Crystal & Space group & System & Theory & Remark & Result & expt. \\
\hline
A15 HgZr$_{3}$ & - & - & r2SCAN+rVV10 & - & bulk modulus B$_{0}$ 114 GPa & - \\
InNdNi$_{4}$ & No. 216 & - & r2SCAN & - & elastic shear modulus 48 GPa; modulus of elasticity 130 GPa & - \\
GdNi$_{2}$ & No. 227 & (331)-oriented surface & r2SCAN & - & specific surface energy 1.54 J/m^2 & - \\
Mg2GeSe4 & I-4 & - & HSE06 & - & calculated minimum direct band gap 2.60 eV; calculated band gap including spin-orbit coupling 2.47 eV & Mg2GeSe4 (orthorhombic, Pnma): band gap = 2.02 eV (single crystal) \\
Ga$_{2}$HgO$_{4}$ & No. 227 & - & HSE06 & - & calculated minimum direct band gap 2.20 eV; calculated band gap including spin-orbit coupling 2.12 eV & - \\
Mg$_{3}$O$_{6}$Te & No. 146 & - & r2SCAN+rVV10 & - & net magnetic moment μ 0.00 Bohr magnetons per atom & - \\
PTi & No. 194 & (10$\bar{1}$0)-oriented surface & r2SCAN & - & specific surface energy 1.38 J/m^2 & - \\
La9Ni5O19 & Fmm2 & - & a learned potential, on slabs that it relaxed and DFT didn't & - & area-weighted surface energy of the Wulff shape (MLIP-relaxed slabs, no DFT relaxation) 1.272 J/m^2; area fraction of the dominant facet family in the Wulff shape (MLIP-relaxed slabs, no DFT relaxation) 28 %; equilibrium morphology flatness from MLFF-optimised slabs without DFT re-optimisation 1.01; elongation of the Wulff construction from slabs optimized with a machine learning interatomic potential but not with DFT 1.01; sphericity Ψ of the Wulff construction from slabs optimized with a machine-learned interatomic potential and not with DFT 0.95 & - \\
In$_{31}$S$_{32}$Ta & No. 8 & - & r2SCAN & - & V/N 24.2 A^3/atom & - \\
O$_{4}$TiV$_{2}$ & No. 65 & neutral oxygen vacancy defect & r2SCAN+U & - & total magnetic moment change ΔM upon vacancy formation 0.00 Bohr magnetons & - \\
K$_{2}$Mg$_{3}$P$_{4}$Si & No. 72 & (001)-oriented surface & r2SCAN & - & specific surface energy 0.27 J/m^2 & - \\
Mg$_{3}$MoO$_{6}$ & No. 146 & - & the study of doping limits (r2SCAN, against HSE06's band edges) & - & n-type doping limit below the conduction band minimum 0.16 eV; E$_{pin}$(p-type) − E$_{VBM}$ 1.88 eV & - \\
ordered Hg$_{0.8}$Cd$_{0.2}$Se & No. 119 & - & LDA & - & Wulff-averaged surface energy 0.32 J/m^2; relative area of the most exposed facet family in the Wulff construction 41 %; ECS flatness 1.21; equilibrium crystal shape (ECS) elongation 1; Wulff shape sphericity Ψ 0.92; formation energy of a 5-nanometer particle -0.182 eV/atom & - \\
Hg4CdS5 & P3m1 & - & derived from HSE06, and from the study of doping limits (r2SCAN+rVV10, against HSE06's band edges) & - & Fermi energy range ΔE$_{F}$ between the two doping limits 1.34 eV & - \\
VSe & P63/mmc & - & r2SCAN, quasi-harmonic to first order & - & direction-averaged linear expansion coefficient α$_{L}$(300 K) computed with the r2SCAN functional 11.0 ppm/K; average linear thermal expansion coefficient from 300 to 1000 K calculated with r2SCAN 11.6 ppm/K; average Grüneisen parameter at room temperature (r2SCAN) 1.30; r2SCAN thermal pressure coefficient at room temperature 2.72 MPa/K & - \\
Mg8Cd4Zn4TeS15 & Cm & - & r2SCANh & - & calculated energy gap 2.96 eV & - \\
As$_{4}$BeMgSn$_{2}$ & No. 121 & - & HSE06 with spin-orbit coupling & - & E$_{g}$,dir − E$_{g}$ (HSE06+SOC) 0.06 eV; SOC-induced band gap narrowing (HSE06) 0.12 eV & - \\
Fe$_{10}$ScSi$_{2}$ & No. 71 & - & r2SCAN & - & elastic shear modulus 87 GPa; modulus of elasticity 218 GPa & - \\
MnP-type IrSi & Pnma & (011) surface & RPBE & on (011), with the saddle 0.10 eV below the gas & dissociative adsorption barrier of gas-phase H$_{2}$O (RPBE) 0.00 eV & - \\
AgSY$_{3}$ & No. 62 & neutral silver vacancy defect, silver chemical potential at its upper limit & r2SCAN & - & defect formation enthalpy ΔH$_{f}$ 1.40 eV & - \\
BPt$_{64}$ & No. 225 & nonmagnetic calculation & r2SCAN & - & calculated density 21.01 g/cm3; E$_{coh}$ 5.69 eV/atom; total DOS at the Fermi energy 1.892 per eV per atom & - \\
CoO$_{6}$Y$_{3}$ & No. 148 & - & r2SCAN & - & net magnetic moment μ 0.00 Bohr magnetons per atom & - \\
Be$_{4}$MnRu & No. 216 & - & r2SCAN & - & largest atom-resolved magnetic moment 3.14 Bohr magnetons; μ$_{0M}$ 0.63 T; unsigned degree of spin polarisation at E$_{F}$ 72 %; ferromagnetic stabilization energy relative to the lowest competing magnetic order 124 meV per magnetic atom & - \\
Br$_{6}$Cs$_{2}$RbY & No. 225 & (100)-oriented surface & r2SCAN & perhaps lowered by a distortion & specific surface energy 0.14 J/m^2 & - \\
YAlO3 & Pnma & - & evGW0 from r2SCAN & - & minimum direct band gap (evGW0) 8.67 eV & - \\
Co$_{3}$Ga$_{4}$Mn & No. 123 & face: (0 0 1) & r2SCAN & - & (001) surface energy (lowest-energy termination) 1.09 J/m^2; Φ_(001) (most stable termination) 3.64 eV & - \\
In$_{24}$NbO$_{56}$V$_{7}$ & No. 42 & - & G0W0 with spin-orbit coupling & - & calculated energy gap 2.91 eV & - \\
GaLa$_{3}$MnS$_{7}$ & No. 173 & - & r2SCAN & - & bulk modulus B$_{0}$ 60 GPa & - \\
Cl$_{3}$Gd & No. 176 & - & r2SCAN & - & calculated density 4.46 g/cm3; ΔE vs. competing phases -806 meV atom⁻¹; E$_{coh}$ 4.58 eV/atom & density = 4.52 g/cm³ (hexagonal, 273 K) \\
Bi$_{24}$O$_{41}$V$_{2}$ & No. 16 & titanium substituting for vanadium & the study of a defect (r2SCAN, along one configuration coordinate) & - & FWHM of the defect emission band at room temperature 0.56 eV; total Huang-Rhys (HR) factor of the defect centre 16.9 & - \\
GaAl3As4 & P-43m & - & HSE06 & - & calculated energy gap 1.90 eV & Ga0.25Al0.75As (alloy, F-43m): band gap = 2.0 eV (300 K, indirect, Schottky barrier photoresponse) \\
CHfTi & No. 12 & - & r2SCAN & - & bulk modulus B$_{0}$ 138 GPa & - \\